* clean Pt(111) vs. amorphous SiO2 with 4.1 OH/nm², initial uptake of HfCl4 after the inhibitor aniline (100 Pa; a full layer wherever it stays), under 10 Pa of precursor: transition-state theory on r2SCAN+rVV10 (no better than guessing on published processes) (remark: this method missed its lab check on sticking probabilities; first steps on ideal surfaces, not a film's selectivity; one patch of a glass that a learned potential made; the slab has a lower form; this approach missed its lab check on selectivity) log10 of the Pt(111)/SiO2 uptake rate ratio at 150 °C 0.0